Calculated properties

## W$_{4}$Mo$_{2}$C$_{3}$ (space group Cm, no. 8)
PBEsol results
computed band gap E$_{g}$: 0.00 eV

## Ti$_{4}$PtZn(101) surface (space group P4/mmm, no. 123), 8.9 Å thick
LDA results
computed band gap E$_{g}$: 0.00 eV

## La$_{6}$AgGa(100) surface (space group I4/mmm, no. 139), 10.6 Å thick
HSE06 results
computed band gap E$_{g}$: 0.00 eV

## Pd$_{2}$In(100) surface (space group Pnma, no. 62), 5.6 Å thick
r²SCAN results
computed band gap E$_{g}$: 0.00 eV

## Mg$_{4}$SnSb(101) surface (space group P4/mmm, no. 123), 11.8 Å thick
HSE06 results
computed band gap E$_{g}$: 0.00 eV

## SrSiH$_{6}$ (space group R$\bar{3}$m, no. 166)
HSE06 results
computed band gap E$_{g}$: 2.90 eV

## WV2O6 (space group P42/mnm), (100) surface, 4.6 Å film
PBEsol results
computed band gap E$_{g}$: 0.00 eV

## CuAgAs2O4 (space group P1)
PBEsol results
remark: doubtful: two programs disagree under PBEsol
computed band gap E$_{g}$: 2.02 eV